Computed values

Crystal  Symmetry  System  Method  Remark  Surface energy [J/m2]
PbFe5Y12(101) slab  Immm  -  LDA  perhaps lowered by a distortion  1.3
c-indium oxide(111) slab  -  -  r²SCAN  -  1.0
AgGaS2  P2/m  (100) surface  r²SCAN  -  0.2
FeS2  I-42d  (114) surface  r2SCAN+rVV10  -  0.2